Task: estimate the HSE06 ΔSCF on r2SCAN+rVV10 geometries result for a surface Ga atom (bonded to 3 O, and to Cl of the adsorbate; 0.2 Å below the adsorbate-free surface's top heavy atom) beside reacted HCl (split into Cl (on Ga) and H (on O)) on bare (010) β-Ga2O3 (adsorbate coverage of 0.73 per nm²) (remark: its lab check passed, but had no case like this; the surface is metastable, as it has a lower form; other products may be lower).
Answer: Ga 2p3/2 binding energy shift relative to the substrate peak -0.05 eV